{"compound": "C40 VSi2", "space_group": "P6222", "system": "+0.5% biaxial strain in the (11-20) plane", "method": "MS-B86bl", "density of electronic states g(E) within roughly 0.2 eV on either side of the Fermi level [states/eV per atom]": 0.567, "ΔE vs. the undeformed cell [meV per atom]": 1.008, "mean in-plane stress (negative in compression) [GPa]": 2.353}
{"compound": "rhombohedral Fe2Se3", "space_group": "R-3", "method": "MACE-MPA-0 (machine-learned potential)", "remark": "without LO-TO splitting", "ω_max(Γ) [cm⁻¹]": 187}
{"compound": "alpha-MoO3", "method": "DSH", "computed bandgap [eV]": 3.88, "observed": "optical gap = 3.1 eV (α, orthorhombic, powder, 298 K, approximate, UV-Vis diffuse reflectance)"}
{"compound": "ThNI", "system": "two-dimensional crystal", "method": "PBEsol+SOC", "E_vac − E_CBM [eV]": 3.30}
{"compound": "tetragonal Mn3PtPd2", "space_group": "P4/mmm", "method": "PBEsol", "remark": "not the ground state", "net magnetization [Bohr magnetons per atom]": 2.19}
{"compound": "Nb5Mn4Co", "space_group": "P4/mmm", "method": "PET-OMat-S (machine-learned potential)", "lowest zone-centre optic mode frequency (negative when imaginary) [cm⁻¹]": 54.98}
{"compound": "monoclinic ZnN6", "space_group": "C2", "system": "-1% biaxial strain in the (001) plane", "method": "DD-r²SCANH", "computed bandgap [eV]": 6.80}
{"compound": "In5Ga3P4As4", "space_group": "Cm", "system": "+0.5% biaxial strain in the (010) plane", "method": "SevenNet-0 (machine-learned potential)", "ΔE vs. the undeformed cell [meV per atom]": 0.386, "mean in-plane stress (negative in compression) [GPa]": 0.479}